At the PET-MAD-S 1.6 (machine-learned potential) level, the (001) surface of Ti2WSi6 (C222) (12.9 Å film) shows a surface energy per unit area of 1.8 J/m².